Computed values

Compound; Case; Functional; Remark; a-axis high-frequency permittivity ε∞; High-frequency dielectric constant along b; Optical-frequency dielectric constant for E ∥ c
Ruddlesden-Popper Ba4Ti3O10; (001) film at -2% biaxial strain, space group I4/mmm, the ideal Ruddlesden-Popper cell's axes a ≤ b; LDA; the same calculation in PBEsol on the r2SCAN+rVV10 structure missed its lab check; 6.12; 6.12; 5.72
Sr4Ti3O10 (Ruddlesden-Popper); (001) film clamped to the lattice of LaNiO3, space group Cmce, the ideal Ruddlesden-Popper cell's axes a ≤ b; PBEsol on r²SCAN+rVV10 geometries; "this method missed its lab check; the Ruddlesden-Popper cell can't hold tilts that may lower it"; 5.81; 5.81; 5.44
8-formula-unit perovskite SrZrO3 cell containing 1 Y and 1 Nb in place of Zr atoms; lowest-energy configuration found, zero stress, space group P-1, pseudocubic axes with a ≤ b ≤ c; LDA; the same calculation in PBEsol on the r2SCAN+rVV10 structure missed its lab check; 4.67; 4.69; 4.70
anatase-phase TiO2 in which 1 Sc and 1 Sb replace Ti atoms in a cell of 16 formula units; most stable configuration found, fully relaxed, Pm symmetry, ideal anatase axes, a ≤ b; GGA-PBEsol; the same calculation in PBEsol on the r2SCAN+rVV10 structure missed its lab check; 6.41; 6.35; 5.93
BaTiO3 perovskite with 2 Er on Ti sites and 1 oxygen vacancy per 8 f.u.; most stable configuration found, fully relaxed, P1 symmetry, pseudocubic a ≤ b ≤ c; LDA; the same calculation in PBEsol on the r2SCAN+rVV10 structure missed its lab check; 5.26; 5.27; 5.09
Zr- and O-deficient SrZrO3 perovskite (1 V_Zr and 2 V_O in 8 formula units); most stable configuration found, fully relaxed, P1 symmetry, pseudocubic a ≤ b ≤ c; LDA; "the same calculation in PBEsol on the r2SCAN+rVV10 structure missed its lab check; the perovskite cell is partly reconstructed"; 4.19; 4.21; 4.17
NaTaO3 crystallized in a perovskite lattice; (110) film at +2% biaxial strain, space group Pna21, pseudocubic axes a ≤ b; LDA; the same calculation in PBEsol on the r2SCAN+rVV10 structure missed its lab check; 5.32; 5.32; 5.33
NaCl-type MgO with 1 Cd substituted for Mg per 16 formula units; Im-3m, σij = 0, pseudocubic apc ≤ bpc ≤ cpc; LDA; the same calculation in PBEsol on the r2SCAN+rVV10 structure missed its lab check; 3.26; 3.26; 3.26
8-formula-unit KTaO3 perovskite supercell with 4 Nb substituted for Ta; Cc structure, single quasi-random supercell, no applied stress, pseudo-cubic axes a, b, c from shortest to longest; GGA-PBEsol; the same calculation in PBEsol on the r2SCAN+rVV10 structure missed its lab check; 5.58; 5.58; 5.58
rocksalt MgO with 4 Al_Mg and 2 V_Mg per 16 f.u.; lowest-energy configuration found, zero stress, space group C2/m, pseudocubic axes with a ≤ b ≤ c; PBEsol on r²SCAN+rVV10 geometries; this method missed its lab check; 3.13; 3.09; 3.10
anatase TiO2 with 1 La for Ti and 1 P for Ti in 16 formula units; lowest arrangement found, stress-free, space group P1, the ideal anatase cell's axes a ≤ b; LDA; the same calculation in PBEsol on the r2SCAN+rVV10 structure missed its lab check; 6.49; 6.02; 5.63
rock-salt MgO with 2 Y on Mg sites and 1 Mg vacancy in a 16-formula-unit supercell; most stable configuration found, fully relaxed, C2 symmetry, pseudocubic a ≤ b ≤ c; LDA; the same calculation in PBEsol on the r2SCAN+rVV10 structure missed its lab check; 3.38; 3.38; 3.38
Ca4Zr3O10 (Ruddlesden-Popper); (001) thin film, -2% in-plane biaxial strain, P21/c, ideal Ruddlesden-Popper setting with a ≤ b; PBEsol on r²SCAN+rVV10 geometries; "this method missed its lab check; the Ruddlesden-Popper cell can't hold tilts that may lower it"; 4.48; 4.48; 4.41
(111) BaTiO3/BaZrO3 perovskite SL; 3 and 1 cation planes in turn, stress-free, space group Cm, pseudocubic axes a ≤ b ≤ c; LDA; "the same calculation in PBEsol on the r2SCAN+rVV10 structure missed its lab check; functionals give different space groups"; 6.08; 6.08; 6.01